Q: What does PBE give for a two-dimensional crystal of antimony telluride (+3% biaxial strain in its plane)?
A: The lowest optical phonon at the zone centre (negative if imaginary) is 43.82 cm⁻¹.

Task: estimate the AM05 result for BaAlSi [P-6m2] (-1.5% biaxial strain in the (0001) plane).
Answer: lowest optical phonon at the zone centre (negative if imaginary) 105.5 cm⁻¹

Task: estimate the PET-MAD-S 1.6 (machine-learned potential) result for ordered Sc0.25Ga0.5Al0.25N [P-42m, #111].
Answer: lowest optical phonon at the zone centre (negative if imaginary) 195.2 cm⁻¹

Q: What does MACE-MPA-0 (machine-learned potential) give for LiAgGa2 [P2/m, #10]?
A: The lowest optical phonon at the zone centre (negative if imaginary) is 42.45 cm⁻¹.

Q: What does MACE-MPA-0 (machine-learned potential) give for Al4NP2As [R3m, #160]?
A: The lowest optical phonon at the zone centre (negative if imaginary) is 64.27 cm⁻¹.

Task: estimate the SevenNet-0 (machine-learned potential) result for SrNbO3 [Pm-3m, #221].
Answer: lowest optical phonon at the zone centre (negative if imaginary) 82.66 cm⁻¹

Q: What does PBE give for Pb4S3Se [Cmmm] (+3% biaxial strain in the (001) plane, other dimensions held)?
A: The lowest optical phonon at the zone centre (negative if imaginary) is -72.34 cm⁻¹.

Task: estimate the GFN1-xTB (tight binding) result for ordered AlP0.5As0.25Sb0.25 [Pmm2, #25].
Answer: lowest optical phonon at the zone centre (negative if imaginary) 37.92 cm⁻¹

Task: estimate the PET-OMat-S (machine-learned potential) result for hexagonal ReB2 [P63/mmc] (-2% uniaxial strain along [1-100]).
Answer: lowest optical phonon at the zone centre (negative if imaginary) 150.3 cm⁻¹

Task: estimate the PBEsol result for RbLaS2 [R-3m, #166] (-1.6% uniaxial strain along [0001]).
Answer: lowest optical phonon at the zone centre (negative if imaginary) 72.22 cm⁻¹, mean electronic relative permittivity 4.854, long-wavelength refractive index (mean over directions) 2.203 and birefringence (extraordinary less ordinary index) -0.280

Task: estimate the PBE result for a two-dimensional crystal of ordered GeS0.5Se0.5 (+1% biaxial strain in its plane).
Answer: lowest optical phonon at the zone centre (negative if imaginary) 48.07 cm⁻¹

Q: What does PET-OMat-S+D3(BJ) (machine-learned potential) give for InBAl2P4 [Pm, #6] (on the lattice of InBAl2As4)?
A: The lowest optical phonon at the zone centre (negative if imaginary) is 88.49 cm⁻¹.

Q: What does CHGNet 0.3.0 (machine-learned potential) give for ordered Ga0.5Al0.5As0.5Sb0.5 [P3m1, #156] (at 0.5 GPa)?
A: The lowest optical phonon at the zone centre (negative if imaginary) is 38.49 cm⁻¹.

Task: estimate the PBE result for greenockite (cadmium sulfide) (+0.8% biaxial strain in the (0001) plane).
Answer: lowest optical phonon at the zone centre (negative if imaginary) 43.72 cm⁻¹

Task: estimate the PET-OMat-S+D3(BJ) (machine-learned potential) result for Ga2PAs [P3m1] (+3% shear strain between [11-20] and [1-100]).
Answer: lowest optical phonon at the zone centre (negative if imaginary) 56.65 cm⁻¹

Q: What does r2SCAN give for Li2AuGa [F-43m, #216] (at 15 GPa)?
A: The lowest optical phonon at the zone centre (negative if imaginary) is 183.0 cm⁻¹.

Q: What does Stillinger-Weber (force field) give for ordered Zn0.5Hg0.5Te [R3m, #160] (+1% biaxial strain in the (0001) plane)?
A: The lowest optical phonon at the zone centre (negative if imaginary) is 44.64 cm⁻¹.

Q: What does PBE give for ordered Sc0.5In0.5N [P4/mmm, #123]?
A: The lowest optical phonon at the zone centre (negative if imaginary) is 138.5 cm⁻¹.

Task: estimate the PET-OMat-S (machine-learned potential) result for Zr2Rh [I4/mcm, #140] (-2.25% biaxial strain in the (001) plane, other dimensions held).
Answer: lowest optical phonon at the zone centre (negative if imaginary) 68.06 cm⁻¹

Task: estimate the PBEsol result for SnSi5 [P3m1, #156] (+2.4% biaxial strain in the (0001) plane, other dimensions held).
Answer: lowest optical phonon at the zone centre (negative if imaginary) 65.16 cm⁻¹

Task: estimate the MACE-MPA-0 (machine-learned potential) result for FeIr3Ni2Si3 [P3m1, #156].
Answer: lowest optical phonon at the zone centre (negative if imaginary) 37.44 cm⁻¹

Task: estimate the PET-OMAD-S (machine-learned potential) result for BaHfAg2Sb4 [P4mm, #99].
Answer: lowest optical phonon at the zone centre (negative if imaginary) 40.66 cm⁻¹

Task: estimate the MACE-MPA-0 (machine-learned potential) result for Zr3Si3N8 [R3].
Answer: lowest optical phonon at the zone centre (negative if imaginary) 112.7 cm⁻¹

Task: estimate the EAM (force field) result for ZrTi2 [P6/mmm] (+0.5% biaxial strain in the (0001) plane).
Answer: lowest optical phonon at the zone centre (negative if imaginary) -62.80 cm⁻¹